First-principles data

We ran B3LYP-D4/C-PCM on the cleavage of the Hf–O bond by HF in water for the Hf(OH)3-OHf(OH)3 cluster model of HfO2 (no further explicit waters, etchant at 1 mol/L, a path on which the metal first binds the new group) (remark: this method missed its lab check; the metal has fewer neighbors than in many solids, so may react far more easily than its film; the metal may hold too few waters; ωB97M-V's barriers on metals are below measured ones; forms with a further bridge, which can be much lower, were left out) and found that its G(top) − G(bottom) at 25 °C for the two points that set the ωB97M-V barrier is 71.1 kJ mol⁻¹.
When the Ge(OH)F2-OSiH3 + OH⁻ reaction (aqueous, Ge-O cleavage, SiGe oxide cluster model) (plus 3 explicit H2O, etchant conc. 1 M, proceeding associatively) is calculated with B3LYP-D4/C-PCM (remark: this method missed its lab check), the G(top) − G(bottom) at 25 °C for the two points that set the ωB97M-V barrier is 50.8 kJ mol⁻¹.
When Ge–Si bond scission in aqueous GeH(SiH3)(OH)-SiH3, a molecular model of SiGe, by H2O with the aid of NH3 (plus 3 explicit H2O, etchant conc. 1 M, proceeding associatively) is calculated with B3LYP-D4/C-PCM (remark: this method missed its lab check; ωB97M-V's barriers for Ge and SiGe are far above those from measured etch rates), the G(top) − G(bottom) at 25 °C for the two points that set the ωB97M-V barrier is 123.3 kJ mol⁻¹.
We ran B3LYP-D4/C-PCM on the Si–O bond-breaking reaction of H3PO4 with the gallium silicate cluster Si(OH)3-OGa(OH)2(H2O) in water (plus 3 explicit H2O, etchant conc. 1 M, proceeding associatively) (remark: this method missed its lab check; the metal has fewer neighbors than in many solids, so may react far more easily than its film; the metal may hold too few waters; forms with a further bridge, which can be much lower, were left out) and found that its G(top) − G(bottom) at 25 °C for the two points that set the ωB97M-V barrier is 77.1 kJ mol⁻¹.
We ran B3LYP-D4/C-PCM on the cleavage of the Si–O bond by HF in water for the Si(OH)F2-OSiH3 cluster model of SiO2 (plus 6 explicit H2O, etchant conc. 1 M, proceeding associatively) (remark: this method missed its lab check) and found that its G(top) − G(bottom) at 25 °C for the two points that set the ωB97M-V barrier is 48.2 kJ mol⁻¹.
We ran B3LYP-D4/C-PCM on Ti–N bond cleavage in Ti(OH)3-NH2 (a cluster model of an oxidized titanium nitride surface) by H3PO4 in aqueous solution (plus 3 explicit H2O, etchant conc. 1 M, route beginning with attachment of the incoming group to the metal) (remark: this method missed its lab check; the metal has fewer neighbors than in many solids, so may react far more easily than its film; the metal may hold too few waters; ωB97M-V's barriers on metals are below measured ones) and found that its G(top) − G(bottom) at 25 °C for the two points that set the ωB97M-V barrier is 43.6 kJ mol⁻¹.
We ran B3LYP-D4/C-PCM on the aqueous oxidation of the Si-Si bond of SiH(OSiH3)2-SiH3 (a cluster model of silicon's native oxide) by H2SO5 (3 further explicit waters, etchant at 1 mol/L, its parts already together, one-step oxidation) (remark: this method missed its lab check) and found that its G(top) − G(bottom) at 25 °C for the two points that set the ωB97M-V barrier is 96.1 kJ mol⁻¹.
We ran B3LYP-D4/C-PCM on the Si(CF3)(OH)2-OSiH3 cluster (modelling a low-k film or a silane monolayer) undergoing H3O⁺-assisted hydrolysis of its Si-O bond in water (plus 3 explicit H2O, etchant conc. 1 M, proceeding associatively) (remark: this method missed its lab check; probably too high, as the hydronium must stay beside the bond) and found that its G(top) − G(bottom) at 25 °C for the two points that set the ωB97M-V barrier is 90.9 kJ mol⁻¹.
We ran B3LYP-D4/C-PCM on the aqueous cleavage of the Ge-Ge bond of Ge(OGeH3)2(GeH3)-GeH3 (a cluster model of germanium under its native oxide) by HF (3 further explicit waters, etchant at 1 mol/L, associative path) (remark: this method missed its lab check; rough, as its top isn't a saddle; ωB97M-V's barriers for Ge and SiGe are far above those from measured etch rates) and found that its G(top) − G(bottom) at 25 °C for the two points that set the ωB97M-V barrier is 130.9 kJ mol⁻¹.
We ran B3LYP-D4/C-PCM on aqueous Sn-O scission with the HF/H3O⁺ pair as the etchant (SnF3-OSn(OH)3 cluster for SnO2) (3 more waters included explicitly, 1 mol dm⁻³ etchant with its components already associated, metal first takes up the new ligand) (remark: this method missed its lab check; the metal has fewer neighbors than in many solids, so may react far more easily than its film; the metal may hold too few waters; ωB97M-V's barriers on metals are below measured ones; forms with a further bridge, which can be much lower, were left out) and found that its G(top) − G(bottom) at 25 °C for the two points that set the ωB97M-V barrier is 74.8 kJ mol⁻¹.
We ran B3LYP-D4/C-PCM on aqueous Si-H bond oxidation with AcOOH as the oxidant in the SiH(GeH3)(OH)-H cluster used to model SiGe (3 extra explicit H2O, [etchant] = 1 M, multistep oxidation pathway) (remark: this method missed its lab check) and found that its G(top) − G(bottom) at 25 °C for the two points that set the ωB97M-V barrier is 84.9 kJ mol⁻¹.
When Si–C scission (cluster: Si(OH)2F-CH3, model for: low-k OSG, etchant: aq. NH2O⁻) (plus 3 explicit H2O, etchant conc. 1 M, proceeding associatively) is calculated with B3LYP-D4/C-PCM (remark: this method missed its lab check; B3LYP-D4 and ωB97M-V disagree, so the saddle may be misplaced), the G(top) − G(bottom) at 25 °C for the two points that set the ωB97M-V barrier is 178.8 kJ mol⁻¹.
We ran B3LYP-D4/C-PCM on Si–N bond cleavage by aqueous H2PO4⁻ in the silicon nitride cluster model Si(NHSiH3)2(NH2)-NHSiH3 (plus 3 explicit H2O, etchant conc. 1 M, proceeding associatively) (remark: this method missed its lab check; ωB97M-V's Si-N barriers are far below those from measured etch rates) and found that its G(top) − G(bottom) at 25 °C for the two points that set the ωB97M-V barrier is 41.5 kJ mol⁻¹.
When Si–N bond cleavage in Si(CH3)3-NHSiH3 (SiCN cluster model) by HF with H3PO4 in aqueous solution (adduct-free direct pathway, 1 M etchant as a preformed complex, 3 added explicit waters) is calculated with B3LYP-D4/C-PCM (remark: this method missed its lab check; a lower path may exist; ωB97M-V's Si-N barriers are far below those from measured etch rates), the G(top) − G(bottom) at 25 °C for the two points that set the ωB97M-V barrier is 38.5 kJ mol⁻¹.
We ran B3LYP-D4/C-PCM on aqueous Si–O bond cleavage by H2O, assisted by H3PO4, in the low-k organosilicate model cluster Si(CH3)F2-OSiH3 (plus 3 explicit H2O, etchant conc. 1 M, proceeding associatively) (remark: this method missed its lab check) and found that its G(top) − G(bottom) at 25 °C for the two points that set the ωB97M-V barrier is 64.3 kJ mol⁻¹.
When Si–N bond cleavage by aqueous HF2⁻ in the silicon nitride cluster model Si(NH2)3-NH2 (plus 2 explicit H2O, etchant conc. 1 M, proceeding associatively) is calculated with B3LYP-D4/C-PCM (remark: this method missed its lab check; ωB97M-V's Si-N barriers are far below those from measured etch rates), the G(top) − G(bottom) at 25 °C for the two points that set the ωB97M-V barrier is 46.5 kJ mol⁻¹.
We ran B3LYP-D4/C-PCM on cleavage of the SiHF-Si back bond (the Si-Si bond) by aqueous OH⁻ and N(CH3)4⁺ on an edge of a ten-atom Si cluster capped with H, representing a Si(100) face (3 more waters included explicitly, 1 mol dm⁻³ etchant with its components already associated, proceeds associatively) (remark: this method missed its lab check; rough, as its top isn't a saddle) and found that its G(top) − G(bottom) at 25 °C for the two points that set the ωB97M-V barrier is 34.0 kJ mol⁻¹.
When the aqueous-phase silicon–germanium bond oxidation of SiH(GeH3)2-GeH3 (a model cluster for SiGe) with H2O2 as the oxidant and F⁻ present (1 mol dm⁻³ preassociated etchant, 3 further water molecules treated explicitly, oxidation in more than one elementary step) is calculated with B3LYP-D4/C-PCM (remark: this method missed its lab check; ωB97M-V's barriers for Ge and SiGe are far above those from measured etch rates), the G(top) − G(bottom) at 25 °C for the two points that set the ωB97M-V barrier is 103.4 kJ mol⁻¹.
We ran B3LYP-D4/C-PCM on aqueous Si–Si bond cleavage in SiH(SiH3)(OH)-SiH3 (a cluster model of silicon) by H2O with the assistance of NH3 (plus 3 explicit H2O, etchant conc. 1 M, proceeding associatively) (remark: this method missed its lab check) and found that its G(top) − G(bottom) at 25 °C for the two points that set the ωB97M-V barrier is 66.0 kJ mol⁻¹.
When the reaction Si(CH3)3-NHSiH3 + HO2⁻ (aq, Si-N cleavage, anion O-O bond kept, SiCN cluster model) (3 additional explicit water molecules, 1 M etchant, direct pathway without adduct formation) is calculated with B3LYP-D4/C-PCM (remark: this method missed its lab check; ωB97M-V's Si-N barriers are far below those from measured etch rates), the G(top) − G(bottom) at 25 °C for the two points that set the ωB97M-V barrier is 98.8 kJ mol⁻¹.
When the reaction of SiF3-OPO(OH)2 (phosphosilicate glass model cluster) with H3PO4 in water to break the Si–O bond (plus 3 explicit H2O, etchant conc. 1 M, proceeding associatively) is calculated with B3LYP-D4/C-PCM (remark: this method missed its lab check), the G(top) − G(bottom) at 25 °C for the two points that set the ωB97M-V barrier is 35.9 kJ mol⁻¹.
We ran B3LYP-D4/C-PCM on aqueous-phase H2F3⁻ attack cleaving the B–O linkage of a BF2-OSi(OH)3 cluster representing borosilicate glass (plus 3 explicit H2O, etchant conc. 1 M, proceeding associatively) (remark: this method missed its lab check) and found that its G(top) − G(bottom) at 25 °C for the two points that set the ωB97M-V barrier is 81.2 kJ mol⁻¹.
When H3O⁺-assisted hydrolysis of Si(OSiH3)(OH)2–OSiH3 (a cluster mimicking SiO2) at the Si–O bond in water (no added explicit water, 1 mol L⁻¹ etchant, associative reaction path) is calculated with B3LYP-D4/C-PCM (remark: this method missed its lab check; with so few waters the barrier may be far off), the G(top) − G(bottom) at 25 °C for the two points that set the ωB97M-V barrier is 75.1 kJ mol⁻¹.
We ran B3LYP-D4/C-PCM on the reaction of the F⁻ anion with the silicon nitride model compound SiF3-NHSiH3 to break the Si–N bond under aqueous conditions (plus 4 explicit H2O, etchant conc. 1 M, proceeding associatively) (remark: this method missed its lab check; ωB97M-V's Si-N barriers are far below those from measured etch rates) and found that its G(top) − G(bottom) at 25 °C for the two points that set the ωB97M-V barrier is 42.2 kJ mol⁻¹.